FeTi4Sn3O16 (space group C2/m) was studied in r2SCAN+U, where its volume per atom equals 11.1 Å³ per atom. Tl2Si2O7 (space group C2/m) was studied in r2SCAN+rVV10, where its volume per atom equals 12.7 Å³ per atom. Cs2ZnSnSe4 (space group P2/c) was studied in r2SCAN+rVV10, where its volume per atom equals 34.6 Å³ per atom. Pd12P11S13 (space group P1) was studied in r2SCAN, where its volume per atom equals 18.8 Å³ per atom.